Formula	Symmetry	System	Theory	Result	expt.
Sc₂PtPdGa₄	Amm2	-	r2SCAN meta-GGA	lattice constant a 6.485 Å; lattice constant b 4.239 Å; lattice constant c 9.783 Å; density 8.278 g/cm³; mean distance to the nearest neighbour 2.615 Å; shortest distance between two atoms 2.547 Å	-
ordered In₀.₅Al₀.₅N	Pmn2₁	neutral native N interstitial, 32-atom cell	DSH	theoretical widest gap near the Fermi level 1.851 eV; theoretical gap between filled and empty levels 1.851 eV; net spin moment of the cell 1 μB; largest spin moment on one atom 0.469 μB	In0.5Al0.5N (alloy, wurtzite, P63mc): optical gap = 2.56 eV (film, sputtered on sapphire, degenerate n-type 10^20-10^21 cm-3, Burstein-Moss shifted)
Hf₃NbC₂Si₂	P3m1	neutral Hf on the Nb site, 32-atom cell	GGA-PBEsol	density of states within about 0.4 eV of the Fermi level 0.368 states/eV per atom	-
V₃Fe₃Al₂	R3m	neutral vanadium on the Al site (next to 7 Fe and 7 V), 32-atom cell	GGA-PBEsol	density of states within about 0.4 eV of the Fermi level 0.689 states/eV per atom; spin polarisation near the Fermi level -13.07 %; net spin moment of the cell 9.747 μB; largest spin moment on one atom 1.347 μB	-
ordered Al₀.₈Ga₀.₂P₀.₆As₀.₄	Cm	-	HSE06 hybrid DFT	lattice constant a 20.42 Å; lattice constant b 3.931 Å; lattice constant c 5.550 Å; density 3.256 g/cm³; mean distance to the nearest neighbour 2.387 Å; β of the conventional cell 105.8 °	-
TiTa₂Nb₆	C2/m	-	r2SCAN meta-GGA	lattice constant a 13.65 Å; lattice constant b 4.667 Å; lattice constant c 5.443 Å	-
CdCN₂ (cadmium carbodiimide)	R-3m	(11-20) slab, 12.3 Å film	GAM	electron affinity 2.72 eV	-
HfMn₄In	F-43m	neutral vacant In site, 24-atom cell	r2SCAN meta-GGA	density of states within about 0.4 eV of the Fermi level 0.624 states/eV per atom; spin polarisation near the Fermi level -22.18 %; largest spin moment on one atom 3.723 μB	-